Relaxed structures from a DFT study of interstitial C near the interface of nitrided SiO2 on the polar faces of 4H-SiC

They can include metastable forms and reference structures, such as a clean host or a free molecule. Learned potentials proposed many of the starting structures, and made any amorphous part.

A periodic cell (C84H3N13O62Si122, charge -1, net moment 1 μB), relaxed in HSE06:
284
Lattice="11.0972 0 0 -0.4268 11.089 0 -0.4669 -0.38 26.8402" pbc="T T T"
C 8.004 0.684 0.521
C 2.045 2.043 0.722
C 3.311 7.274 0.71
C 0.233 7.918 0.691
C 10.147 2.921 0.782
C 6.352 6.506 0.776
N 10.6 10.918 0.829
N 5.014 1.362 0.931
C 1.228 5.038 0.884
N 8.395 8.776 0.902
N 5.426 9.55 0.891
N 7.107 3.598 0.975
N 4.209 4.271 0.997
N 9.266 5.822 1.005
N 2.483 10.223 0.953
Si 9.78 1.085 1.247
Si 5.045 7.842 1.319
Si 10.077 9.264 1.294
Si 7.126 9.998 1.272
Si 1.603 0.292 1.357
Si 6.694 1.887 1.355
Si 3.774 2.574 1.391
Si 0.771 3.31 1.441
Si 8.792 4.129 1.431
Si 2.96 5.498 1.448
Si 8.064 7.067 1.428
Si 2.015 8.53 1.351
Si 4.162 10.745 1.389
Si 5.859 4.762 1.469
Si -0.147 6.23 1.489
C 9.739 1.072 3.085
C 1.602 0.355 3.245
C 6.727 1.84 3.226
C 5.005 7.767 3.224
C 2.011 8.48 3.244
C 10.152 9.214 3.205
C 7.147 10.026 3.199
C 3.727 2.583 3.277
C 0.746 3.312 3.306
C 8.85 4.089 3.277
C 5.865 4.82 3.331
C 2.888 5.551 3.312
C -0.112 6.267 3.337
C 7.986 7.047 3.294
C 4.165 10.726 3.272
Si 8.462 2.321 3.8
Si 8.871 10.48 3.825
Si 6.306 0.155 3.892
Si 3.303 0.863 3.899
Si 0.299 1.569 3.868
Si 5.461 3.083 3.945
Si 2.45 3.812 3.925
Si 10.533 4.532 3.935
Si 4.588 6.056 3.925
Si 1.594 6.772 3.92
Si 9.696 7.522 3.911
Si 6.714 8.302 3.874
Si 3.724 9.004 3.879
Si 0.739 9.722 3.874
Si 7.564 5.303 3.961
C 8.873 1.988 5.49
C 7.83 2.896 5.746
C 8.889 10.381 5.749
C 6.291 0.21 5.8
C 3.316 0.869 5.797
C 0.406 1.549 5.776
C 5.246 3.166 5.818
C 2.364 3.85 5.808
C 10.475 4.553 5.818
C 7.474 5.505 5.828
C 4.542 6.097 5.808
C 1.569 6.787 5.81
C 9.69 7.512 5.801
C 6.673 8.362 5.78
C 3.711 9.021 5.787
C 0.746 9.716 5.778
Si 1.641 0.336 6.4
Si 9.877 0.927 6.428
Si 3.623 2.623 6.426
Si 0.673 3.315 6.402
Si 5.807 4.863 6.426
Si 2.848 5.565 6.417
Si -0.146 6.281 6.411
Si 7.95 7.151 6.43
Si 4.988 7.809 6.419
Si 2.014 8.505 6.424
Si 10.148 9.202 6.411
Si 7.143 10.059 6.402
Si 4.164 10.745 6.416
Si 6.506 1.975 6.478
Si 8.702 4.275 6.452
C 1.587 0.356 8.29
C 9.696 1.093 8.29
C 3.696 2.608 8.311
C 0.712 3.335 8.293
C 8.808 4.128 8.315
C 5.826 4.84 8.323
C 2.861 5.566 8.301
C -0.144 6.312 8.295
C 7.972 7.078 8.331
C 4.985 7.791 8.317
C 2.003 8.511 8.328
C 10.123 9.257 8.315
C 7.124 10.014 8.304
C 4.134 10.734 8.321
C 6.662 1.875 8.354
Si 10.07 2.85 8.848
Si 7.97 0.645 8.922
Si 2.009 2.078 8.895
Si 7.108 3.612 8.94
Si 1.147 5.095 8.887
Si 6.263 6.563 8.946
Si 8.408 8.794 8.946
Si 5.417 9.508 8.945
Si -0.111 -0.112 8.951
Si 4.964 1.373 8.963
Si 4.125 4.333 8.951
Si 9.257 5.832 8.95
Si 3.282 7.282 8.956
Si 0.29 8.02 8.955
Si 2.429 10.234 8.959
C 10.065 2.844 10.708
C 7.975 0.648 10.829
C 2.024 2.071 10.758
C 7.119 3.613 10.839
C 1.151 5.113 10.753
C 6.264 6.558 10.847
C 8.406 8.797 10.843
C -0.115 -0.093 10.853
C 4.967 1.374 10.855
C 4.131 4.336 10.865
C 9.26 5.82 10.85
C 3.27 7.276 10.868
C 0.272 8.023 10.867
C 5.405 9.495 10.851
C 2.414 10.232 10.874
Si 0.711 3.34 11.139
Si 9.695 1.154 11.429
Si 6.683 1.886 11.436
Si 8.849 4.076 11.432
Si 7.978 7.064 11.439
Si 1.58 0.4 11.508
Si 3.683 2.609 11.467
Si 5.85 4.834 11.479
Si 2.83 5.547 11.489
Si -0.131 6.284 11.492
Si 4.976 7.762 11.493
Si 1.976 8.5 11.488
Si 10.11 9.287 11.48
Si 7.109 10.016 11.451
Si 4.127 10.733 11.467
C 0.717 3.338 12.866
C 9.715 1.181 13.332
C 6.67 1.895 13.309
C 7.986 7.072 13.306
C 7.097 10.022 13.34
C 3.671 2.623 13.378
C 8.89 4.06 13.354
C 5.893 4.843 13.398
C 2.811 5.51 13.432
C -0.14 6.26 13.447
C 4.956 7.731 13.418
C 1.956 8.492 13.377
C 10.101 9.321 13.39
C 4.124 10.72 13.359
C 1.58 0.426 13.499
Si 6.243 0.173 13.941
Si 0.344 1.849 13.888
Si 8.394 2.368 13.918
Si 2.194 3.745 13.882
Si -0.388 4.39 13.893
Si 7.654 5.342 13.92
Si 3.672 8.991 13.93
Si 8.791 10.565 13.939
Si 3.322 0.899 14.007
Si 5.408 3.138 13.986
Si 9.666 7.592 13.955
Si 6.687 8.277 13.968
Si 4.539 5.971 14.055
Si 1.554 6.74 14.082
Si 0.707 9.752 14.067
C 0.717 3.308 15.179
H 6.702 8.277 15.449
O 7.955 5.463 15.534
O 3.631 0.981 15.632
O 8.378 2.201 15.559
O 3.476 8.947 15.554
O 8.54 10.75 15.575
N 6.29 0.423 15.685
O 4.541 5.685 15.699
N 9.502 7.784 15.67
N 5.365 3.115 15.75
N 0.728 9.436 15.815
N 1.622 6.805 15.864
Si 7.911 0.766 16.18
Si 5.049 1.478 16.286
H 0.701 3.28 16.267
Si 2.12 8.446 16.284
Si 8.988 6.328 16.426
Si 5.008 4.504 16.729
O 10.356 5.454 16.704
Si -0.623 8.782 16.693
Si 0.604 6.27 17.178
O 6.123 5.178 17.709
O 8.223 6.773 17.749
O 0.022 7.694 17.724
O 7.908 0.874 17.759
O 3.922 3.941 17.839
O 2.572 8.445 17.813
O 9.774 9.705 17.823
O 4.901 1.528 17.903
Si 6.881 6.346 18.52
O 1.155 5.668 18.605
O 5.964 7.67 18.692
O 0.291 0.663 18.817
Si 3.999 2.596 18.751
O 2.517 1.996 18.962
Si 10.019 10.486 19.209
Si 7.623 0.384 19.258
O 6.038 10.333 19.307
Si 2.465 8.863 19.351
O 2.078 10.431 19.385
Si 1.725 0.749 19.567
Si 5.538 8.836 19.732
O 9.009 -0.23 19.767
O 7.447 5.807 19.926
Si 0.685 6.382 20.026
O 3.948 8.777 19.97
O 7.406 1.729 20.12
O 10.147 6.208 20.123
O 1.43 7.844 20.083
O 4.622 2.801 20.217
O -0.373 9.833 20.552
Si 8.81 5.507 20.748
O 8.927 3.878 20.84
O 6.214 8.453 21.137
O 1.413 0.884 21.162
Si 7.917 2.699 21.322
O 1.201 5.671 21.39
Si 5.133 2.61 21.735
Si 0.213 10.692 21.824
O 6.551 3.381 21.881
O 5.45 1.072 22.146
O 7.628 10.397 22.136
O 8.573 6.103 22.218
O 8.644 1.82 22.471
Si 6.623 9.197 22.494
O 10.529 0.057 22.765
O 4 3.113 22.75
O 1.268 9.927 22.784
Si 8.971 0.319 22.989
Si 1.303 5.776 22.998
O 5.345 9.818 23.249
O 7.349 8.139 23.424
Si 5.299 0.24 23.529
O 1.854 4.363 23.516
Si 7.747 6.591 23.498
O 2.347 6.913 23.458
O 6.423 5.686 23.695
O -0.085 6.106 23.739
O 3.738 0.213 23.847
Si 3.198 3.657 24.034
Si 2.049 10.36 24.147
O 8.609 -0.005 24.543
O 4.6 7.31 24.651
O 6.152 0.879 24.762
O 4.209 4.679 24.768
Si 5.305 5.86 24.84
O 8.667 6.544 24.802
Si 3.009 7.521 24.793
O 2.581 9.055 24.904
O 1.532 0.138 25.114
O 2.66 2.535 25.061
Si 10.145 6.038 25.108
O -0.026 2.162 25.203
O 8.3 2.345 25.33
Si 7.61 0.855 25.509
O 9.988 4.458 25.452
Si 1.444 1.652 25.691
Si 9.756 2.899 25.821
O 2.58 6.717 26.138
O -0.259 7.115 26.134
O 6.104 5.881 26.228
H 0.797 4.666 26.635

A periodic cell (C84H3N13O62Si122, charge -1, net moment 1 μB), relaxed in HSE06:
284
Lattice="11.0972 0 0 -0.4268 11.089 0 -0.4669 -0.38 26.8402" pbc="T T T"
C 7.999 0.686 0.522
C 2.038 2.041 0.723
C 3.309 7.272 0.711
C 0.232 7.914 0.694
C 10.139 2.924 0.784
C 6.349 6.51 0.773
N 10.605 10.91 0.822
N 5.006 1.36 0.921
C 1.223 5.035 0.884
N 8.394 8.778 0.903
N 5.426 9.55 0.89
N 7.095 3.605 0.955
N 4.202 4.269 0.994
N 9.263 5.825 0.998
N 2.484 10.22 0.956
Si 9.788 1.075 1.232
Si 6.68 1.898 1.344
Si 5.043 7.844 1.319
Si 10.079 9.259 1.297
Si 7.124 10 1.273
Si 1.604 0.288 1.361
Si 3.766 2.571 1.385
Si 0.764 3.309 1.444
Si 8.775 4.138 1.423
Si 2.953 5.497 1.447
Si 8.063 7.072 1.423
Si 2.014 8.527 1.355
Si 4.162 10.743 1.391
Si 5.85 4.766 1.458
Si -0.15 6.226 1.492
C 9.772 1.037 3.063
C 1.606 0.35 3.249
C 6.721 1.867 3.215
C 5.005 7.768 3.224
C 2.013 8.474 3.246
C 10.155 9.204 3.207
C 7.146 10.031 3.2
C 3.716 2.579 3.273
C 0.738 3.31 3.308
C 8.813 4.086 3.272
C 5.854 4.826 3.323
C 2.884 5.548 3.312
C -0.119 6.249 3.341
C 7.986 7.054 3.291
C 4.176 10.729 3.274
Si 8.517 2.263 3.703
Si 8.868 10.469 3.834
Si 6.323 0.172 3.903
Si 3.306 0.853 3.9
Si 0.304 1.571 3.878
Si 5.436 3.084 3.915
Si 2.442 3.811 3.925
Si 10.511 4.508 3.948
Si 7.555 5.324 3.936
Si 4.582 6.059 3.923
Si 1.589 6.765 3.922
Si 9.703 7.515 3.913
Si 6.711 8.307 3.875
Si 3.727 9.005 3.881
Si 0.741 9.717 3.878
C 8.851 1.971 5.364
C 8.907 10.343 5.748
C 6.299 0.191 5.812
C 3.33 0.86 5.797
C 0.425 1.53 5.777
C 5.301 3.145 5.802
C 2.383 3.838 5.808
C 10.495 4.549 5.831
C 7.49 5.468 5.814
C 4.551 6.085 5.808
C 1.579 6.779 5.812
C 9.699 7.493 5.802
C 6.681 8.345 5.781
C 3.719 9.011 5.789
C 0.756 9.703 5.781
C 7.98 2.776 6.1
Si 9.851 0.935 6.336
Si 1.653 0.325 6.404
Si 3.652 2.612 6.418
Si 0.684 3.296 6.402
Si 5.817 4.855 6.423
Si 2.855 5.556 6.419
Si -0.132 6.277 6.419
Si 7.958 7.131 6.425
Si 4.995 7.8 6.422
Si 2.022 8.496 6.427
Si 10.16 9.183 6.416
Si 7.16 10.044 6.402
Si 4.168 10.732 6.423
Si 6.5 1.92 6.533
Si 8.755 4.306 6.506
C 9.675 1.11 8.232
C 1.587 0.354 8.291
C 3.7 2.606 8.307
C 0.713 3.334 8.294
C 5.829 4.836 8.321
C 2.864 5.563 8.304
C -0.139 6.316 8.304
C 7.973 7.077 8.33
C 4.987 7.788 8.32
C 2.006 8.508 8.331
C 10.124 9.255 8.317
C 7.124 10.013 8.305
C 4.13 10.73 8.329
C 6.632 1.87 8.403
C 8.812 4.162 8.364
Si 10.066 2.853 8.842
Si -0.126 -0.1 8.924
Si 7.966 0.648 8.919
Si 2.008 2.078 8.891
Si 1.148 5.094 8.891
Si 6.265 6.561 8.948
Si 8.407 8.795 8.945
Si 5.417 9.506 8.949
Si 4.948 1.366 8.988
Si 7.107 3.614 8.959
Si 4.126 4.33 8.953
Si 9.263 5.851 8.978
Si 3.283 7.279 8.959
Si 0.294 8.024 8.96
Si 2.425 10.23 8.964
C 10.062 2.842 10.706
C -0.124 -0.087 10.837
C 7.974 0.649 10.829
C 2.023 2.073 10.756
C 1.15 5.114 10.757
C 6.264 6.557 10.85
C 8.403 8.797 10.843
C 4.956 1.37 10.874
C 7.117 3.614 10.852
C 4.131 4.334 10.868
C 9.262 5.831 10.87
C 3.27 7.275 10.871
C 0.272 8.026 10.872
C 5.402 9.495 10.855
C 2.41 10.231 10.879
Si 0.708 3.34 11.139
Si 9.692 1.155 11.429
Si 6.679 1.884 11.44
Si 8.85 4.079 11.435
Si 7.976 7.069 11.449
Si 1.574 0.401 11.501
Si 3.678 2.609 11.476
Si 5.848 4.835 11.487
Si 2.829 5.546 11.492
Si -0.129 6.289 11.501
Si 4.975 7.761 11.496
Si 1.975 8.5 11.493
Si 10.107 9.292 11.475
Si 7.108 10.017 11.452
Si 4.122 10.73 11.476
C 0.715 3.339 12.867
C 9.712 1.182 13.332
C 6.667 1.895 13.314
C 7.982 7.075 13.314
C 7.095 10.023 13.342
C 3.667 2.625 13.385
C 8.889 4.061 13.358
C 5.89 4.844 13.404
C 2.809 5.51 13.435
C 4.955 7.731 13.422
C 1.955 8.492 13.382
C 10.1 9.324 13.389
C 4.12 10.718 13.366
C 1.576 0.426 13.497
C -0.14 6.262 13.454
Si 6.24 0.173 13.945
Si 0.341 1.85 13.889
Si 8.391 2.369 13.92
Si 2.19 3.745 13.886
Si -0.39 4.391 13.896
Si 7.652 5.343 13.925
Si 3.671 8.99 13.936
Si 8.789 10.567 13.94
Si 3.318 0.899 14.01
Si 5.405 3.138 13.991
Si 9.665 7.594 13.958
Si 6.684 8.28 13.974
Si 4.537 5.971 14.06
Si 1.553 6.74 14.088
Si 0.705 9.753 14.068
C 0.715 3.308 15.181
O 7.953 5.464 15.539
H 6.696 8.284 15.455
O 3.627 0.981 15.636
O 8.376 2.201 15.562
O 3.476 8.945 15.56
O 8.538 10.751 15.577
N 6.287 0.423 15.69
O 4.537 5.685 15.704
N 9.5 7.787 15.673
N 5.362 3.115 15.755
N 0.727 9.437 15.817
N 1.621 6.806 15.869
Si 7.909 0.767 16.182
Si 5.045 1.478 16.289
H 0.699 3.279 16.269
Si 2.118 8.447 16.288
Si 8.985 6.331 16.429
Si 5.005 4.504 16.733
O 10.353 5.457 16.708
Si -0.624 8.785 16.696
Si 0.602 6.272 17.182
O 6.12 5.178 17.713
O 0.02 7.696 17.727
O 7.906 0.875 17.762
O 3.918 3.942 17.843
O 8.219 6.777 17.751
O 2.569 8.445 17.818
O 9.774 9.708 17.825
O 4.896 1.528 17.907
Si 6.877 6.348 18.523
O 1.152 5.67 18.608
O 5.957 7.671 18.695
O 0.284 0.668 18.824
Si 3.994 2.596 18.754
O 2.512 1.997 18.965
Si 10.014 10.488 19.212
Si 7.618 0.384 19.26
O 6.033 10.334 19.309
Si 2.46 8.865 19.354
O 2.071 10.432 19.386
Si 1.72 0.751 19.571
Si 5.532 8.838 19.734
O 9.002 -0.234 19.77
O 7.444 5.81 19.929
Si 0.682 6.383 20.029
O 3.943 8.781 19.974
O 7.402 1.729 20.122
O 10.144 6.209 20.125
O 1.426 7.845 20.088
O 4.616 2.802 20.22
O -0.378 9.834 20.555
O 8.923 3.879 20.841
Si 8.807 5.508 20.75
O 6.21 8.455 21.139
O 1.411 0.883 21.167
Si 7.913 2.7 21.324
O 1.197 5.67 21.392
Si 5.129 2.61 21.738
Si 0.209 10.692 21.827
O 6.547 3.381 21.883
O 5.446 1.071 22.146
O 7.624 10.399 22.137
O 8.572 6.103 22.221
O 8.64 1.821 22.473
Si 6.619 9.198 22.496
O 10.525 0.06 22.768
O 3.997 3.112 22.754
O 1.263 9.925 22.787
Si 8.966 0.32 22.99
Si 1.3 5.777 23
O 5.342 9.818 23.252
O 7.348 8.14 23.424
Si 5.294 0.24 23.529
O 1.851 4.364 23.519
Si 7.746 6.592 23.5
O 2.343 6.915 23.458
O 6.421 5.687 23.694
O -0.088 6.107 23.741
O 3.733 0.213 23.846
Si 3.195 3.657 24.037
Si 2.045 10.36 24.148
O 8.604 -0.003 24.544
O 4.596 7.311 24.646
O 6.145 0.882 24.762
O 4.208 4.679 24.77
Si 5.302 5.862 24.838
O 8.664 6.547 24.804
Si 3.005 7.521 24.793
O 2.578 9.055 24.905
O 1.528 0.138 25.115
O 2.655 2.536 25.064
Si 10.143 6.039 25.11
O -0.032 2.161 25.206
O 8.296 2.346 25.33
Si 7.604 0.857 25.508
O 9.983 4.458 25.45
Si 1.438 1.651 25.693
Si 9.751 2.901 25.822
O 2.58 6.716 26.138
O -0.259 7.113 26.137
O 6.103 5.888 26.226
H 0.792 4.663 26.634

A periodic cell (C84H3N13O62Si122, charge -2), relaxed in HSE06:
284
Lattice="11.0972 0 0 -0.4268 11.089 0 -0.4669 -0.38 26.8402" pbc="T T T"
C 7.986 0.718 0.556
C 2.034 2.082 0.731
C 3.3 7.31 0.717
C 0.23 7.98 0.686
C 10.122 2.95 0.812
C 6.346 6.545 0.771
N 5.004 1.391 0.942
C 1.213 5.084 0.882
N 9.283 5.96 0.878
N 8.384 8.854 0.887
N 5.407 9.585 0.896
N 10.562 10.993 0.899
N 7.091 3.615 0.963
N 4.198 4.303 0.991
N 2.455 10.274 0.957
Si 9.725 1.136 1.337
Si 5.034 7.873 1.327
Si 10.064 9.315 1.308
Si 7.105 10.039 1.291
Si 1.579 0.347 1.391
Si 6.688 1.918 1.377
Si 3.767 2.608 1.396
Si 8.782 4.257 1.357
Si 8.066 7.143 1.4
Si 2.002 8.575 1.354
Si 4.138 10.778 1.395
Si 0.754 3.358 1.452
Si 5.857 4.79 1.463
Si 2.947 5.53 1.454
Si -0.151 6.294 1.498
C 8.909 4.605 3.08
C 9.687 1.005 3.21
C 4.991 7.786 3.228
C 2.016 8.526 3.244
C 10.155 9.218 3.213
C 7.11 10.058 3.212
C 1.569 0.401 3.275
C 6.673 1.803 3.252
C 3.73 2.605 3.284
C 0.744 3.338 3.296
C 5.87 4.84 3.315
C 2.892 5.577 3.314
C -0.05 6.342 3.335
C 7.965 7.197 3.266
C 4.119 10.731 3.272
Si 6.234 0.127 3.899
Si 3.279 0.884 3.908
Si 0.249 1.625 3.905
Si 5.468 3.095 3.925
Si 2.451 3.834 3.921
Si 10.55 4.583 3.94
Si 7.554 5.477 3.881
Si 4.592 6.063 3.921
Si 1.614 6.821 3.922
Si 9.715 7.532 3.908
Si 6.688 8.351 3.875
Si 3.706 9.014 3.883
Si 0.73 9.751 3.883
Si 8.857 10.413 3.855
Si 8.352 2.003 4.052
C 8.902 3.605 4.147
C 6.238 0.103 5.803
C 3.288 0.873 5.804
C 0.28 1.603 5.802
C 5.456 3.081 5.813
C 2.462 3.827 5.806
C 10.638 4.625 5.836
C 7.54 5.383 5.77
C 4.582 6.059 5.805
C 1.609 6.808 5.814
C 9.702 7.523 5.804
C 6.691 8.29 5.783
C 3.707 8.998 5.791
C 0.732 9.735 5.785
C 8.851 10.416 5.769
C 8.358 2.099 5.947
Si 8.837 3.987 6.02
Si 1.574 0.374 6.399
Si 3.741 2.602 6.411
Si 0.732 3.35 6.406
Si 5.884 4.83 6.406
Si 2.879 5.561 6.411
Si -0.104 6.308 6.429
Si 7.984 7.048 6.415
Si 4.999 7.778 6.417
Si 2.013 8.513 6.428
Si 10.128 9.225 6.416
Si 7.126 9.991 6.41
Si 4.125 10.713 6.423
Si 9.698 1.024 6.459
Si 6.674 1.796 6.485
C 8.823 4.066 8.206
C 1.588 0.355 8.29
C 9.712 1.067 8.328
C 3.734 2.595 8.299
C 0.739 3.326 8.3
C 5.856 4.816 8.306
C 2.881 5.554 8.299
C -0.126 6.311 8.308
C 7.987 7.041 8.316
C 4.995 7.77 8.317
C 2.007 8.505 8.335
C 10.129 9.247 8.321
C 7.129 9.986 8.313
C 4.134 10.717 8.328
C 6.681 1.84 8.362
Si 10.071 2.845 8.828
Si 7.989 0.619 8.941
Si 2.032 2.074 8.882
Si 7.161 3.589 8.898
Si 4.154 4.32 8.935
Si 1.162 5.086 8.879
Si 9.261 5.756 8.882
Si 6.281 6.536 8.93
Si 8.419 8.759 8.936
Si 5.422 9.487 8.944
Si -0.104 -0.123 8.954
Si 4.986 1.356 8.959
Si 3.29 7.27 8.95
Si 0.292 8.009 8.959
Si 2.429 10.226 8.957
C 10.084 2.826 10.703
C 1.168 5.098 10.75
C 7.988 0.622 10.844
C 2.046 2.056 10.751
C 7.138 3.588 10.822
C 9.272 5.789 10.818
C 6.277 6.537 10.837
C 8.418 8.772 10.839
C -0.1 -0.112 10.86
C 4.983 1.354 10.854
C 4.149 4.319 10.856
C 3.281 7.261 10.866
C 0.282 8.009 10.873
C 5.415 9.475 10.852
C 2.424 10.217 10.877
Si 0.726 3.323 11.126
Si 9.712 1.139 11.423
Si 6.7 1.868 11.428
Si 8.865 4.055 11.412
Si 7.997 7.034 11.418
Si 7.122 9.99 11.449
Si 1.594 0.386 11.502
Si 3.701 2.593 11.457
Si 5.871 4.811 11.461
Si 2.845 5.53 11.478
Si -0.125 6.263 11.469
Si 4.989 7.74 11.483
Si 1.986 8.484 11.485
Si 10.121 9.27 11.476
Si 4.139 10.715 11.463
C 0.734 3.318 12.856
C 9.728 1.163 13.332
C 6.683 1.877 13.307
C 8.904 4.041 13.346
C 8.002 7.049 13.293
C 7.11 10 13.342
C 3.686 2.606 13.374
C 5.907 4.824 13.389
C 2.824 5.492 13.426
C -0.13 6.241 13.438
C 4.97 7.711 13.413
C 1.968 8.473 13.379
C 10.112 9.303 13.392
C 4.136 10.701 13.36
C 1.593 0.41 13.499
Si 6.256 0.154 13.936
Si 0.357 1.833 13.883
Si 8.408 2.352 13.91
Si 2.207 3.728 13.873
Si -0.376 4.371 13.877
Si 7.668 5.322 13.908
Si 9.679 7.571 13.946
Si 3.686 8.97 13.927
Si 8.804 10.548 13.937
Si 3.334 0.882 14.002
Si 5.423 3.121 13.978
Si 4.553 5.952 14.042
Si 6.702 8.253 13.958
Si 1.563 6.719 14.073
Si 0.718 9.736 14.062
C 0.73 3.296 15.171
H 6.719 8.245 15.44
O 7.962 5.446 15.529
O 3.642 0.966 15.63
O 8.389 2.189 15.556
O 3.489 8.922 15.554
O 8.55 10.736 15.577
N 6.301 0.408 15.685
N 5.377 3.1 15.748
O 4.55 5.669 15.691
N 9.514 7.765 15.666
N 0.739 9.419 15.815
N 1.624 6.783 15.864
Si 7.922 0.755 16.174
Si 5.06 1.464 16.279
H 0.713 3.27 16.26
Si 2.128 8.424 16.276
Si 8.989 6.313 16.421
Si 5.012 4.489 16.721
O 10.354 5.438 16.718
Si -0.614 8.765 16.689
Si 0.606 6.253 17.18
O 6.117 5.171 17.71
O 8.215 6.768 17.738
O 0.027 7.679 17.725
O 7.917 0.87 17.756
O 3.925 3.927 17.833
O 2.577 8.424 17.81
O 9.788 9.69 17.824
O 4.906 1.514 17.899
Si 6.874 6.345 18.514
O 1.15 5.658 18.615
Si 3.996 2.579 18.741
O 5.957 7.67 18.694
O 0.27 0.663 18.825
O 2.511 1.98 18.942
Si 10.012 10.473 19.211
Si 7.619 0.376 19.25
Si 2.456 8.854 19.342
O 6.023 10.336 19.294
O 2.058 10.42 19.366
Si 1.714 0.742 19.558
Si 5.529 8.84 19.729
O 8.992 -0.266 19.76
O 7.438 5.81 19.922
Si 0.671 6.38 20.029
O 3.938 8.78 19.968
O 7.412 1.718 20.119
O 10.131 6.21 20.114
O 1.422 7.841 20.082
O 4.606 2.776 20.215
O -0.38 9.836 20.563
Si 8.798 5.507 20.747
O 8.916 3.877 20.834
O 6.208 8.473 21.135
O 1.415 0.883 21.155
Si 7.906 2.698 21.321
O 1.165 5.682 21.407
Si 5.118 2.608 21.736
Si 0.205 10.703 21.831
O 6.536 3.386 21.861
O 7.627 10.408 22.149
O 5.451 1.078 22.163
O 8.564 6.099 22.217
O 8.625 1.831 22.481
Si 6.619 9.206 22.499
O 3.984 3.119 22.743
O 10.52 0.083 22.764
O 1.258 9.944 22.795
Si 8.961 0.333 23.009
Si 1.27 5.786 23.018
O 5.343 9.825 23.257
O 7.348 8.139 23.413
Si 5.298 0.246 23.548
O 1.842 4.372 23.511
Si 7.741 6.59 23.5
O 2.31 6.93 23.463
O 6.411 5.692 23.687
O -0.111 6.102 23.771
O 3.734 0.222 23.852
Si 3.184 3.665 24.032
Si 2.041 10.377 24.16
O 8.601 0.008 24.561
O 4.58 7.319 24.609
O 6.149 0.88 24.781
O 4.199 4.688 24.754
Si 5.288 5.875 24.831
O 8.649 6.548 24.805
Si 2.993 7.533 24.793
O 2.575 9.069 24.908
O 1.524 0.154 25.122
O 2.647 2.543 25.055
O -0.038 2.164 25.214
Si 10.122 6.048 25.155
O 8.294 2.354 25.337
Si 7.606 0.87 25.541
O 9.977 4.455 25.461
Si 1.435 1.667 25.71
Si 9.749 2.898 25.846
O 2.587 6.733 26.14
O -0.264 7.168 26.127
O 6.077 5.915 26.219
H 0.793 4.702 26.633
